First-principles data

compound & system & theory & Bader charge of the O atom in charge state 0 [e] \\
\hline
galena (lead(II) sulfide) & oxygen at the sulfur position (O$_{S}$) & r2SCAN+rVV10 & -1.23 \\